Calculated properties

| Crystal | Functional | Remark | Adsorption energy referenced to the free atom, for the incorporated or reconstructed state [eV] |
|---|---|---|---|
| single Al adatom on a pseudomorphic Al monolayer on Cu(111) | r2SCAN+rVV10 | this method missed its lab check on metal adatoms; the added element's arrangement is assumed; one such structure, met by chance | -4.346 |